With SevenNet-l3i5 (machine-learned potential), we obtain for the Lu_Hf defect in HfSi2C3 (space group Imm2) (1 in 9) a ΔE_sub of 0.50 eV.
Calculations on the Ru_Co defect (site 2 of 2) in Co4Zr3Hf3Si6 (space group Amm2) (1 in 12) with r²SCAN+rVV10 (remark: doubtful: it includes the strain energy of another functional's geometry) yield a ΔE_sub of -0.24 eV.
With PET-OMAD-S (machine-learned potential), we obtain for the Bi_Te defect (4-fold site) in Hg3Cd3Se2Te4 (space group P1) (1 in 8) a ΔE_sub of 1.02 eV.
With vdW-DF3-opt1, we obtain for the Mo_Hf defect in Zr2Hf6N (space group Fm-3m) (1 in 24) (remark: doubtful: it includes the strain energy of another functional's geometry) a ΔE_sub of 0.92 eV.
With PET-OMAD-S (machine-learned potential), we obtain for Ta substituting for Zr (13-fold site) in Zr6CoIn2 (space group P-62m) (1 in 18) a ΔE_sub of 0.83 eV.
Calculations on C substituting for O (site 3 of 4) in CaGe2O5 (space group Pbam) (1 in 20) with DFT (PBEsol) yield a ΔE_sub of 7.03 eV.
Calculations on the Sn_Cu defect (site 1 of 2) in ZnCu2GeTe4 (space group I-4) (1 in 10) with MACE-MPA-0 (machine-learned potential) yield a ΔE_sub of 0.78 eV.
Calculations on the Mn_Ni defect (site 1 of 5) in GaNi14Ta (space group P4/mmm) (1 in 28) with r2SCAN meta-GGA yield a ΔE_sub of -1.02 eV.
Calculations on the Mn_Ti defect in D019 InTi3 (space group P63/mmc) (1 in 18) with DFT (PBEsol) yield a ΔE_sub of 0.76 eV.
Calculations on Bi substituting for Se (next to 1 Ta and 2 W) in Ta2NbWSe8 (space group Pmm2) (1 in 16) with rVV10 yield a ΔE_sub of 1.93 eV.
Calculations on the In_Ag defect in Ag2Mg13 (space group P-1) (1 in 6) with PET-OMat-S (machine-learned potential) (remark: doubtful: it relaxed to a cell whose proportions differ from the given one's by over 8%) yield a ΔE_sub of 0.18 eV.
Calculations on the Sb_Se defect (site 4 of 8) in Zn3HgCd4Se8 (space group P3m1) (1 in 24) with PET-OMat-S+D3(BJ) (machine-learned potential) yield a ΔE_sub of 2.31 eV.
With DFT (PBEsol), we obtain for the Au_Pd defect in Al3Pd2PtZr3 (space group P31m) (1 in 6) a ΔE_sub of 0.13 eV.
With r²SCAN+rVV10+SOC, we obtain for the Rh_S defect in indium(II) sulfide (space group Pnnm) (1 in 16) a ΔE_sub of 2.92 eV.
With BLYP, we obtain for the Rh_Si defect in dihafnium silicide (space group I4/mcm) (1 in 8) (remark: doubtful: it includes the strain energy of another functional's geometry) a ΔE_sub of 0.47 eV.
Calculations on the O_N defect (site 3 of 3) in HfTi2CN2 (space group P-3m1) (1 in 16) with r2SCAN meta-GGA yield a ΔE_sub of -1.45 eV.
Calculations on the Cu_Pd defect (12-fold site) in HgPd5As (space group P4/mmm) (1 in 20) with r2SCAN meta-GGA yield a ΔE_sub of 0.37 eV.
With GAM, we obtain for the I_Se defect in PtHf6Se2 (space group P31m) (1 in 12) (remark: doubtful: it includes the strain energy of another functional's geometry) a ΔE_sub of 2.28 eV.
Calculations on the In_Sn defect (site 3 of 3) in BiSn5Se6 (space group C2/m) (1 in 20) with r²SCAN+rVV10 (remark: doubtful: it includes the strain energy of another functional's geometry) yield a ΔE_sub of -0.62 eV.
Calculations on Ru substituting for Rh in LaRhIn2 (space group Cmcm) (1 in 8) with GAM (remark: doubtful: it includes the strain energy of another functional's geometry) yield a ΔE_sub of 1.10 eV.
Calculations on the Zn_Al defect (next to 8 Al and 4 Rh) in Al5Rh2 (space group P63/mmc) (1 in 20) with HSE06 hybrid DFT (remark: doubtful: it includes the strain energy of another functional's geometry) yield a ΔE_sub of 0.63 eV.
Calculations on the La_Ti defect in C15 Cr2Ti (1 in 8) with PET-OMat-S (machine-learned potential) yield a ΔE_sub of 3.24 eV.
Calculations on the As_Te defect (next to 2 Cu) in CuYTe2 (space group P2/m) (1 in 16) with r²SCAN+SOC (remark: doubtful: it includes the strain energy of another functional's geometry) yield a ΔE_sub of 0.72 eV.
Calculations on Pt substituting for Mo in MoAl5 (space group R-3c) (1 in 8) with r2SCAN meta-GGA yield a ΔE_sub of 0.37 eV.